- pair of neutral C and Ar atoms in vacuum, lowest electronic state found, the interaction energy over the bare nuclei's repulsion: scalar-relativistic r²SCAN (remark: not checked against measurements) screening function (1.4 Å apart) 0.00351, screening function (1.5 Å apart) 0.00244, screening function (1.6 Å apart) 0.00169, screening function (1.8 Å apart) 0.000765, screening function (2 Å apart) 0.000268, screening function (2.2 Å apart) 2.5e-05